Computed values

| Formula | Space group | System | Theory | Remark | Result |
|---|---|---|---|---|---|
| Ti2SiCrC4 | P3m1 | - | PBEsol | - | transverse speed of sound in a polycrystal 3.841 km/s; elastic Debye temperature 568.2 K |
| CrOBrCl3 | P1 | in the unit cell of MoOBrCl3 | HSE06 | - | net moment 0.0 μB/atom |
| Hf3Sn2 | P4/mbm | - | PBEsol | - | bulk modulus 123 GPa |
| Ba3Fe2GeO9 | P-3m1 | in the unit cell of Ba3Fe2SnO9 | HSE06 | - | density of states within about 0.4 eV of the Fermi level 0.251 states/eV per atom; spin polarisation near the Fermi level 9.62 %; largest spin moment on one atom 3.829 μB |
| AgPSe | Pnma | - | MACE-MPA-0 (machine-learned potential) | - | bulk modulus 43 GPa |
| Ti3Nb3C4 | P3m1 | - | r²SCAN | - | volume 13 Å³/atom |
| Mo6Al7 | R-3m | +2% uniaxial deformation along [0001] | M06-SX | - | density of states within about 0.4 eV of the Fermi level 0.369 states/eV per atom |
| Na2TlPO4 | I-42m | - | HSE06 | doubtful | hole mass (harmonic mean over directions) 0.829 m_e |
| PbGe3 | P-4m2 | - | LDA | - | energy of formation 0.2 eV/atom |
| Fe2Co7Pt3 | Cm | - | BEEF-vdW | - | net moment 1.5 μB/atom |
| YOBr | P4/nmm | - | HSE06+D3 | - | volume 21 Å³/atom |
| Cu3AsS2Se2 | Fmm2 | +2.4% biaxial strain parallel to (100) | PBEsol+D3(BJ) | - | calculated band gap 0.0 eV |